compound; symmetry; method; remark; formation energy [eV/atom]; measured
Nb2SnSSe5; P3m1, No. 156; rVV10; -; -0.62; -
Mg2Zn2S3Te; P3m1; HSE06 hybrid DFT; -; -1.06; -
Nb4C2SiSn; P-6m2, No. 187; MS2; doubtful: it includes the strain energy of another functional's geometry; -0.53; -
ReIr5; Cmmm; HSE06 hybrid DFT; -; -0.14; -
NiCu2; Cmcm, No. 63; HSE06 hybrid DFT; -; 0.10; -
HfSb2; P4/nmm; TPSS; -; -0.39; -
AlTiTa; P4/nmm; SG4; -; -0.12; -
B2 VRu; -; DFT-LDA; -; -0.19; -
Ca2SnO4; Pbam, No. 55; DFT (PBEsol); -; -2.58; -
Mg3BeN2O; P4/mmm, No. 123; MACE-MPA-0 (machine-learned potential); -; -1.39; -
MgGa2O4; Cmcm, No. 63; r2SCAN meta-GGA; -; -2.27; -
MgZnIn2F6; Fm-3m; PET-MAD-S 1.6 (machine-learned potential); -; -2.62; -
Zn2GaAl3O8; R-3m, No. 166; TM; doubtful: it includes the strain energy of another functional's geometry; -2.50; -
BeZn2S3; P3m1, No. 156; DFT (PBEsol); -; -0.88; -
Mo3Ge; P4/mmm, No. 123; DFT-LDA; doubtful: it includes the strain energy of another functional's geometry; 0.11; Mo3Ge (Pm-3n): formation enthalpy = -21 kJ/mol
Li2TlSbBr6; R-3, No. 148; DFT (PBEsol); -; -1.16; -
GaAl3N3P; Amm2, No. 38; DFT (PBEsol); -; -0.85; -
In4P2AsSb; P-42m; PET-OMAD-S (machine-learned potential); -; -0.14; -
GaAlNP; R3m, No. 160; rVV10; doubtful: it includes the strain energy of another functional's geometry; -0.47; -
YScAl2N4; C2/m, No. 12; RPA@r2SCAN; -; -1.55; -
SrAlSi; I4_1md, No. 109; r2SCAN meta-GGA; -; -0.43; -
YRhPdZn; F-43m; optB88-vdW; doubtful: it includes the strain energy of another functional's geometry; -0.69; -
Ag4Pd2GaAl; P-6m2, No. 187; r2SCAN-L; doubtful: it includes the strain energy of another functional's geometry; -0.18; -
Ga2Al2TeSe5; Cm, No. 8; r2SCAN+D3(BJ); -; -0.74; -